DFT results

compound  space group  method  formation energy from the elements [eV/atom]  measured
thulium gallium garnet (Ga5Tm3O12)  -  HSE06+D3  -2.79  -
geikielite (magnesium titanate)  -  optB86b-vdW  -3.16  formation enthalpy = -1573 kJ/mol (geikielite, rhombohedral, 298 K)
monoclinic Sr2MnP3O11  P21/c, No. 14  r2SCAN+U  -2.85  -
Pd4GaSi  Pmc21  DFT (r2SCAN)  -0.67  -
tetragonal Mn2PrGeSi  I4mm, No. 107  DFT (r2SCAN)  -0.62  -
orthorhombic CdSrO2  Pnma, No. 62  DFT (r2SCAN)  -2.12  -
monoclinic GeNbSe6  C2/m, No. 12  r2SCAN+rVV10  -0.40  -
rhombohedral Zr5C4O  R-3m, No. 166  DFT (r2SCAN)  -1.39  -